Q: What does MACE-MPA-0 (machine-learned potential) give for the S_{Sn}[0] defect in VSn3S8 [R-3m, rhombohedral] (24-atom cell, from the pure elements)?
A: The energy of formation is 2.91 eV.